DFT results

Q: What does r²SCAN+rVV10 give for Ta₄AlSi in #124?
A: The density of states N(E) averaged over approximately E_F ± 0.4 eV is 0.549 states/eV per atom.

Q: What does OFR2 give for neutral antisite Mg on the Al sublattice (Mg_Al) (site 1 of 4) in Mg₃LaAl₈ in #143 (calculated in a cell of 36 atoms)?
A: The density of states N(E) averaged over approximately E_F ± 0.4 eV is 0.429 states/eV per atom.

Task: estimate the r²SCAN-L result for a neutral missing Cr atom (v_Cr) in CrIr₃ in #194 (calculated in a cell of 24 atoms).
Answer: density of states N(E) averaged over approximately E_F ± 0.4 eV 0.838 states/eV per atom, spin polarization near the Fermi level 11.35 % and maximum local spin moment 1.122 Bohr magnetons

Task: estimate the DFT-LDA result for NbTe₃ in #11.
Answer: density of states N(E) averaged over approximately E_F ± 0.4 eV 0.525 states/eV per atom